{"compound": "Ga3BP4", "space_group": "P-43m", "method": "SCAN", "remark": "doubtful: it includes the strain energy of another functional's geometry", "energy relative to the composition-weighted average of BP and GaP in their F-43m forms [meV atom⁻¹]": 146.0}
{"compound": "GaBP2", "space_group": "P-4m2", "method": "r2SCAN+D3(BJ)", "remark": "doubtful: the cell and its end members may not have kept one structure", "energy relative to the composition-weighted average of BP and GaP in their F-43m forms [meV atom⁻¹]": 242.9}